First-principles data

HSE06 hybrid DFT gives Bi substituting for Si (next to 6 Ni, 1 Ru and 6 Si) in RuNi3Si4 (space group R3) (1 in 16) a density of states within about 0.4 eV of the Fermi level of 0.231 states/eV per atom. r2SCAN+rVV10 predicts that a Cu_Mn center in F6 Mn1 Sn1 (space group P-1) (1 out of 4) has a net spin moment of the cell of 4 μB and a largest spin moment on one atom of 4.416 μB. EAM (force field) gives the (001) surface of Ag2Al (space group C2/c) (11.5 Å film) a surface energy of 0.96 J/m2. r2SCAN meta-GGA gives Br3 Cl1 Fr1 K2 Rb1 (space group Pm) a bulk modulus of 15 GPa. DFT (PBEsol) predicts that oP10-iron tetraboride(010) surface (slab thickness = 5.3 Å) has a magnetic moment of 0.09 μB/atom. DFT (PBEsol) gives nickel(II) metavanadate(010) surface (space group Amm2) (slab thickness = 10.7 Å) a magnetic moment of 0.22 μB/atom. HSE06 hybrid DFT gives B substituting for C in Hf2Ru6C (space group Fm-3m) (1 in 4) a density of states within about 0.4 eV of the Fermi level of 0.611 states/eV per atom. r2SCAN meta-GGA gives S3 Se1 Zr8 (space group Imm2) an energy of mixing from Zr2S and Zr2Se in the P63/mmc structure of 6.296 meV/atom. optPBE-vdW gives Cu1 Pt2 W1 (space group Cmmm) a density of states within about 0.4 eV of the Fermi level of 0.530 states/eV per atom. MGGAC predicts that RuRh2 (space group P-3m1) has a density of states within about 0.4 eV of the Fermi level of 1.103 states/eV per atom. DFT (PBEsol) gives Hg1 Se3 Zn2(010) surface (space group Cc) (slab thickness = 6.2 Å) an ionization potential of 5.52 eV. HSE06 hybrid DFT gives carborundum(010) surface (space group Amm2) (slab thickness = 9.4 Å) a calculated band gap of 0.00 eV. As measured, bulk SiC (6H, P63mc) has a band gap of 3.02 eV (indirect). DFT (PBEsol) gives As substituting for Sb in Hf4Bi2SbP (space group P-3m1) (1 in 4) a density of states within about 0.4 eV of the Fermi level of 0.304 states/eV per atom. r2SCAN meta-GGA gives the (100) surface of SrAuBi2 (space group P4/nmm) (4.7 Å film) a mean distance to the nearest neighbour of 3.009 Å, a distance between the film's outermost nuclei of 3.340 Å and a shortest distance between two atoms of 2.805 Å. r2SCAN-L predicts that Ga substituting for Sn (4-fold site) in Pt2AgSn4 (space group R-3m) (1 in 16) (remark: doubtful: it includes the strain energy of another functional's geometry) has a substitution energy of -0.23 eV. HSE06+D3 gives a two-dimensional structure of Pt3 S4 Se1 Te1 (space group R3) (2-layer-thick film) a mean distance to the nearest neighbour of 2.413 Å, a height between the outermost atoms of 8.032 Å and a mean spacing of the layers of 5.337 Å.